First-principles data

formula, system, theory, remark, surface-normal component of the infrared intensity per cell [km/mol]
low-cristobalite SiO2(101) (single-silanol coverage: 4.9 nm⁻²), "band of the O-H stretch of OH bonded to Si (one mode per cell) at the reacting site before the step Zn-O-H* + HfCl4 → Zn-O-HfCl3* + HCl (earlier: ZnMe2 binds at O-H and loses Me as CH4, then H2O replaces the grafted group's Me with OH, releasing CH4), slab model with a cell area of 1.6 nm²", r2SCAN+rVV10, not checked against measurements, 6.1